First-principles data

A 2D form of SnSe2 was studied in PET-OMat-S+D3(BJ) (machine-learned potential), where its formation energy equals -0.3 eV per atom.